compound	symmetry	case	theory	remark	result
SiH3OC(CH3)(CHC(CH3)(O)) adsorbate on the Si-terminated IrSi(011) slab (bulk lattice constants b < a < c)	-	-	rev-vdW-DF2	a lower, chelated state may have been missed	nearest surface Ir distance from adsorbate C 2.25 angstrom; nearest surface Si distance from adsorbate O 1.71 angstrom; nearest surface Si distance from adsorbate C 2.18 angstrom; longest carbon-carbon bond length in the adsorbate 1.52 angstrom; longest C-O bond length in the adsorbate 1.44 angstrom; d(O–Si) in the adsorbate 1.69 angstrom
EtOH adsorbed on bare rutile TiO2(110)	-	non-dissociative adsorption, θ = 0.87 nm⁻²	RPBE-D3//r2SCAN+rVV10	depends on the slab's thickness	binding energy to the surface (negative if bound) -1.19 eV
amorphous SiO2 surface with an OH density of 4.1 nm⁻²	-	reaction O-[C3H9Si]* + Ir(acac)3 → O-Ir(acac)2* + [C3H9Si]acac (Ir(acac)3 = tris(acetylacetonato)iridium) at a full inhibitor layer of (dimethylamino)trimethylsilane (bound by SiMe3(NMe2) + H* → SiC3H9* + C2H7N; 2.8 per nm²), less one molecule per cell,, supercell area 1.45 nm², p_gas = 10 Pa	transition-state theory on r2SCAN+rVV10	not checked against measurements; a higher saddle may lie on the way; one patch of a glass that a learned potential made; the slab has a lower form; with estimated vibrations	log10 of the attempt frequency for reaction from the adsorbed state in s⁻¹ at 250 °C 10.5; log10 of the first-order rate constant for reaction of the adsorbed species, in s⁻¹, at 250 °C -20.4
Y substituting for Hf at the 180° domain wall on (100) in ferroelectric orthorhombic (Pca2_1) HfO2	-	defect at (0, 0, 0) of the nonpolar prototype cell, charge state -1, one per 51 Å² of a wall that preserves the tetragonal pattern and polar-layer registry and moves with each O staying in its cation tetrahedron	r2SCAN on r2SCAN+rVV10 geometries	not checked against measurements; depends on the cell's width	pristine-wall migration barrier for the same area of wall 0.321 eV
transfer of one Cl atom from adsorbed cyclo[CH(SiCl3)CHCHCHCH] to the surface, giving cyclo[CH(SiCl2)CHCHCHCH]*, on the silicon-terminated (10-12) facet of NbSi2	-	-	harmonic transition-state theory on optB88-vdW//rev-vdW-DF2	the same calculation in rev-vdW-DF2 missed its lab check on barriers; the surface itself rearranges	log10 of the forward rate constant in s⁻¹ at 200 °C -0.5; log10 of the forward rate constant in s⁻¹ at 300 °C 1.9; log10 of the forward rate constant in s⁻¹ at 400 °C 3.6; log10 of the reverse rate constant in s⁻¹ at 300 °C, per site at unit coverages -4.9; log10 of the probability of reaction per surface impingement from the gas at 300 °C -5.6
Cu3Pd	No. 221	APB on (001), fault vector 1/2[110]	r2SCAN	rough	excess volume per unit fault area, ΔV/A -0.03 angstrom
amorphous InGaZnO4 with a low mass density of 5.53 g cm⁻³	-	Zn atom (neighbours O at 1.93, 1.96, 1.99 and 2.11 Å; H at 1.72 Å; nearest metal Ga at 2.67 Å; 1.72 Å from the defect) at interstitial H (charge 0; as H on metal; nearest metals Zn at 1.7 Å, Zn at 1.7 Å, Ga at 3.0 Å, Zn at 3.3 Å and In at 3.4 Å)	HSE06 on r2SCAN geometries	a learned potential made the glass; the structure isn't a minimum in HSE06; the isotropic part lacks core polarization; this form is never the stable one in HSE06	isotropic part of the ⁶⁷Zn hyperfine interaction -50.5 MHz; principal ⁶⁷Zn HFCC (smallest in magnitude) -40.0 MHz; intermediate-magnitude principal value of the ⁶⁷Zn hyperfine tensor -44.1 MHz; largest-magnitude principal value of the ⁶⁷Zn hyperfine tensor -67.3 MHz
bare CoSi2(111), ending in a Si-Co-Si trilayer	-	Al atom (in C3H10AlN; bonded to H and N, and to Co and Si of the surface) of reacted AlH3(NMe3) (split into C3H11AlN (on Co and Si) and H (on Co)), coverage 0.91 per nm²	r2SCAN ΔSCF on r2SCAN+rVV10 geometries	not checked against measurements; other products may be lower	core-level Al 2p3/2 binding-energy shift (relative to Al bonded to 3 H and N in gaseous AlH3(NMe3), after adding the adsorbate-free surface's work function) 0.10 eV; initial-state part of the Al 2p3/2 shift (relative to Al bonded to 3 H and N in gaseous AlH3(NMe3), after adding the adsorbate-free surface's work function) 2.96 eV; final-state (screening) part of the Al 2p3/2 shift (relative to Al bonded to 3 H and N in gaseous AlH3(NMe3), after adding the adsorbate-free surface's work function) -2.86 eV